Simulation summary

NiGeS [Pmn2_1, orthorhombic] was studied in r2SCAN+rVV10, where its incompressibility equals 129 GPa. Zr2O [P-31m] (spin-orbit: if heavy) was studied in phonons alone in r2SCAN, at 300 K, where its resistivity due to phonon scattering at 300 K, calculated with the r2SCAN functional and any correction for spin-orbit interaction equals 45.50 μΩ-cm and its electron λ_mfp (300 K, r2SCAN, any SOC correction applied) equals 6.5 nm. InGaVO4 [R3m, rhombohedral] was studied in r²SCAN, where its incompressibility equals 174 GPa. Within r²SCAN, Cu4Zn3Si [R-3m, rhombohedral] is found to have a degree of current spin polarization (negative when minority-spin dominated) of 0.00 %, a lowest plasma frequency ω_p along any direction of 7.89 eV, a maximum directional plasma frequency ω_p,max of 8.12 eV, a ρ × λ of 10.2 10⁻¹⁶ Ω m², a minimum ρλ over the transport axes of 10.0 10⁻¹⁶ Ω m² and a ρ_0λ along the worst transport axis of 10.8 10⁻¹⁶ Ω m². Within r2SCAN+rVV10, PaTe5 [Cmcm, orthorhombic] is found to have an average volume per atom of 34.6 Å^3/atom. LiZn2InS4 [I-42m] was studied in r²SCAN, where its incompressibility equals 58 GPa. La2InO2 [I4/mmm, tetragonal] was studied in r²SCAN, where its modulus of elasticity in shear equals 31 GPa and its Young's modulus E equals 79 GPa. inverse trirutile V2WO6 was studied in r²SCAN, where its modulus of elasticity in shear equals 103 GPa and its Young's modulus E equals 267 GPa.